Calculated properties

Compound, Symmetry, System, Theory, Remark, Result
Mg2CdSe3, Cc, "F on Se's site, site 4a at 0.37 0.09 0.12, in the growth that favours it most", r²SCAN+rVV10 with HSE06 band edges, further charges may be stable, formation energy with Fermi level at valence band top (charge +1) -0.24 eV; formation energy with Fermi level at valence band top (charge -1) 3.94 eV
CaPdF4, "I4/mcm, No. 140", "(112) face, top layer F, then 2 F", r2SCAN meta-GGA, -, surface energy 0.72 J/m²
Li4NpO5, "I4/m, No. 87", "(101) face, top layer Li, then O, from the bulk band edges", r2SCAN meta-GGA, -, electron affinity 2.61 eV
CaGa2S4, Fddd, "Li on Ca's site, site 8b at 0.12 0.12 0.62", DD-RSH-CAM, further charges may be stable, transition level above valence band (+1/0) 0.50 eV; transition level below conduction band (+1/0) 4.19 eV; transition level above valence band (0/-1) 0.62 eV; transition level below conduction band (0/-1) 4.07 eV